Simulation summary

SrMg<sub>5</sub> (P6/mmm, no. 191), in the unit cell of SrIn<sub>5</sub>
functional: AM05
mean density of states in a window of roughly ±0.2 eV centred on E<sub>F</sub>: 0.497 states/eV per atom

AlB2-type CrB<sub>2</sub>, +2.25% (11-20) biaxial strain
functional: r2SCAN+SOC
magnetic moment per atom: 0.7 μ_B/atom